{"compound": "TiNi9Ga2", "space_group": "P4/mmm", "method": "r2SCAN meta-GGA", "width of the hyperbolic frequency range [eV]": 0.00, "average interband dielectric loss factor ε″ over the 800–2500 nm band": 55}
{"compound": "Cu7Zn2Ga2", "space_group": "Imm2", "method": "r2SCAN meta-GGA", "width of the hyperbolic frequency range [eV]": 0.00, "average interband dielectric loss factor ε″ over the 800–2500 nm band": 41}
{"compound": "BaAuZn2Ga", "space_group": "Imm2", "method": "r2SCAN meta-GGA", "width of the hyperbolic frequency range [eV]": 0.00, "average interband dielectric loss factor ε″ over the 800–2500 nm band": 41}
{"compound": "BaIr", "space_group": "P6_3/mmc", "method": "r2SCAN meta-GGA", "width of the hyperbolic frequency range [eV]": 1.49, "average interband dielectric loss factor ε″ over the 800–2500 nm band": 7.7}
{"compound": "Sr2Zn15Ga2", "space_group": "R-3m", "method": "r2SCAN meta-GGA", "width of the hyperbolic frequency range [eV]": 0.00, "average interband dielectric loss factor ε″ over the 800–2500 nm band": 67}
{"compound": "LaMgSnBi", "space_group": "Pmmm", "method": "r²SCAN+rVV10", "width of the hyperbolic frequency range [eV]": 0.00, "average interband dielectric loss factor ε″ over the 800–2500 nm band": 27}
{"compound": "NiRh4CuAl2", "space_group": "P4/mmm", "method": "r2SCAN meta-GGA", "width of the hyperbolic frequency range [eV]": 0.00, "average interband dielectric loss factor ε″ over the 800–2500 nm band": 36}
{"compound": "NiPtBi4", "space_group": "P2/m", "method": "r²SCAN+rVV10", "width of the hyperbolic frequency range [eV]": 0.00, "average interband dielectric loss factor ε″ over the 800–2500 nm band": 39}
{"compound": "V6Mo5Pd", "space_group": "Immm", "method": "r2SCAN meta-GGA", "width of the hyperbolic frequency range [eV]": 0.00, "average interband dielectric loss factor ε″ over the 800–2500 nm band": 75}
{"compound": "Mg4Ir2In5", "space_group": "P2/m", "method": "r2SCAN meta-GGA", "width of the hyperbolic frequency range [eV]": 0.00, "average interband dielectric loss factor ε″ over the 800–2500 nm band": 63}
{"compound": "BaPd6Ge4", "space_group": "P-6m2", "method": "r2SCAN meta-GGA", "width of the hyperbolic frequency range [eV]": 0.00, "average interband dielectric loss factor ε″ over the 800–2500 nm band": 42}
{"compound": "Ba2ZnIn3Ga4", "space_group": "P-4m2", "method": "r2SCAN meta-GGA", "width of the hyperbolic frequency range [eV]": 0.00, "average interband dielectric loss factor ε″ over the 800–2500 nm band": 27}
{"compound": "InSn2Bi", "space_group": "R3m", "method": "r²SCAN+rVV10", "width of the hyperbolic frequency range [eV]": 0.00, "average interband dielectric loss factor ε″ over the 800–2500 nm band": 57}
{"compound": "La2Ni4PdSi3", "space_group": "P-4m2", "method": "r2SCAN meta-GGA", "width of the hyperbolic frequency range [eV]": 0.00, "average interband dielectric loss factor ε″ over the 800–2500 nm band": 30}
{"compound": "Cu6AgSn", "space_group": "P-6m2", "method": "r2SCAN meta-GGA", "width of the hyperbolic frequency range [eV]": 0.00, "average interband dielectric loss factor ε″ over the 800–2500 nm band": 48}
{"compound": "Y5GeSe4", "space_group": "Immm", "method": "r2SCAN meta-GGA", "width of the hyperbolic frequency range [eV]": 0.00, "average interband dielectric loss factor ε″ over the 800–2500 nm band": 5.6}